DFT results

r2SCAN+rVV10 run on free-standing ML InSe containing one (NO)_Se center (remark: such values missed their lab check) finished: acceptor ionization energy (0/−1) = 0.94 eV, (0/−1) acceptor level below the conduction band = 1.13 eV, (0/-1) transition level referenced to vacuum = -5.33 eV